Calculated properties

Formula; Symmetry; Case; Method; Remark; ⁹¹Zr quadrupole coupling constant C_Q [MHz]; EFG asymmetry parameter η
monoclinic ZrO2; P21/c; Cl on O's site next to Y on Zr's site, charge -1, spin 1/2, on the O site with 3 Zr at a mean 2.09 Å, about C1 symmetry, nucleus: Zr with 7 O at 2.06 to 2.29 Å, 5.56 Å from the atom with the most spin; HSE06 hybrid DFT; not checked against measurements; -25.8; 0.38